Simulation summary

With PBEsol+D3, we obtain for CuAu-ordered InGaSb2 (P-4m2) (remark: doubtful: it includes the strain energy of another functional's geometry) a mixing enthalpy with respect to F4̄3m GaSb and F4̄3m InSb of 16.87 meV atom⁻¹.